Simulation summary

[r²SCAN+rVV10//rev-vdW-DF2] Ru(CO)* → Ru* + CO* on the Ru(10-15) surface (remark: the same calculation in rev-vdW-DF2 missed its lab check; an earlier saddle may be higher): Ea from the adsorbed reactant = 0.19 eV